Simulation summary

Task: estimate the DFT-r2SCAN result for MgMn₂Pd₃ (P2/m, no. 10).
Answer: theoretical density 8.34 g/cm^3, energy relative to competing phases 9 meV per atom, energy of cohesion 4.00 eV/atom and density of states at the Fermi energy 0.18 per eV per atom